First-principles data

* wurtzite OZn in P6$_{3}$mc, Li–N defect pair ($\mathrm{Li_{i}}$–$\mathrm{N_{O}}$), q = +1, S = 1/2, approximate Cs symmetry: DD-PBE0 on HSE06 geometries total spin-up minus spin-down population of the Li atoms 0.00 electrons, total spin-up minus spin-down population of the N atoms 0.73 electrons, total spin-up minus spin-down population of the O atoms 0.16 electrons, total spin-up minus spin-down population of the Zn atoms 0.11 electrons